MACE-MPA-0 (machine-learned potential) predicts that Ta6GeSb (space group Pm-3) has a volume of 17.8 Å³ per atom.